r²SCAN run on Al₂YbSi₂ (space group P3̄m1), neutral H in an interstitial position, supercell of 30 atoms (remark: doubtful: the average over energy may be far from the value at the Fermi level itself, and can even change the other way) finished: density of states within about 0.4 eV of the Fermi level = 2.161 states/eV per atom